Compound & Symmetry & Case & Method & Frequency below which phonons contribute 50% of κL in 100 nm grains [1/cm] & Frequency below which phonons contribute 90% of κL in 100 nm grains [1/cm] \\
\hline
BaAg6O4 & Pnna & at 300 K & r2SCAN & 26 & 141 \\
Hg2SiTe4 & #82 & at 300 K & r2SCAN+rVV10 & 23 & 45 \\
Ba3ZnSb2O9 & P63/mmc & at 600 K & r2SCAN & 81 & 429 \\
Ba3SbBO3 & #194 & at 600 K & r2SCAN+rVV10 & 48 & 132 \\
Tm2OS2 & #14 & at 600 K & r2SCAN & 52 & 156 \\
Rb2ZrI6O18 & #148 & at 600 K & r2SCAN & 37 & 322 \\
SrSbF5 & #57 & at 300 K & r2SCAN & 48 & 294 \\
CdCu2GeSe2S2 & #5 & at 300 K & r2SCAN & 37 & 81 \\
Mn2ZnO6 & #162 & at 300 K & r2SCAN+U & 104 & 305 \\
barium bromapatite (Ba5P3O12Br) & - & at 300 K & r2SCAN & 39 & 111 \\
InYTeO6 & #163 & at 300 K & r2SCAN & 82 & 204 \\
VCu3Te2S2 & #35 & at 600 K & r2SCAN & 45 & 73 \\
SnInAgS4 & #74 & at 300 K & r2SCAN & 42 & 172 \\
defect chalcopyrite CdAl2Se4 & I-4 & at 300 K & r2SCAN+rVV10 & 42 & 108 \\
YSiTe3 & P-31m & at 300 K & r2SCAN+rVV10 & 39 & 89 \\
RuFeSrO6 & #149 & at 600 K & r2SCAN+U & 80 & 283 \\
Ba4SeS3 & Cmmm & at 600 K & r2SCAN+rVV10 & 52 & 100 \\
TiYSbO6 & #163 & at 600 K & r2SCAN & 79 & 237 \\
WNiMg2O6 & #146 & at 600 K & r2SCAN+U & 76 & 198 \\
PrK2Br5 & #62 & at 300 K & r2SCAN+rVV10 & 28 & 96 \\
MnMgSiO5 & #2 & at 300 K & r2SCAN+U & 235 & 564 \\
LaNbO4 & I41/a & at 300 K & r2SCAN & 68 & 322 \\
FeEuTeO6 & #163 & at 300 K & r2SCAN+U & 76 & 291 \\
ZnRbBP2O8 & #2 & at 600 K & r2SCAN & 57 & 869 \\
CdGeAsP & #24 & at 600 K & r2SCAN & 45 & 122 \\
Cu2La2O5 & #84 & at 600 K & r2SCAN & 65 & 310 \\
ZnCaPF & #129 & at 600 K & r2SCAN & 80 & 234 \\
MgBa2B6O12 & #148 & at 600 K & r2SCAN & 65 & 179 \\
PtMgBa3O6 & #167 & at 300 K & r2SCAN & 72 & 177 \\